Calculated properties

Q: What does PBEsol on HSE06 geometries give for a boron atom occupying a carbon lattice site adjacent to an oxygen atom occupying a carbon lattice site (B_C–O_C) in 4H-silicon carbide (4H polytype, charge 0, spin 1/2, on the hexagonal site of C and the quasi-cubic site of C, about Cs symmetry, nucleus: C with 4 Si at 1.87 to 1.88 Å, 1.87 Å from the atom with the most spin)?
A: The isotropic ¹³C hyperfine coupling constant is 3.79 MHz, the ¹³C anisotropic hyperfine parameter b (A∥ = a + 2b) is 3.28 MHz and the Voronoi spin population of the atom is 0.041 electrons.